Calculated properties

At the AM05 level, a neutral missing As atom (v_As) (8-fold site) in Hf2GeAs3 in P-4m2 (supercell size: 24 atoms, reference: pure elements) (remark: doubtful: it includes the strain energy of another functional's geometry) shows a formation energy E_f of 1.75 eV.
At the r2SCAN meta-GGA level, the (110) facet of Rh3CoGa4 intermetallic in P4/mmm (d_slab = 10.5 Å) (remark: doubtful) shows a surface energy per unit area of 1.45 J/m2.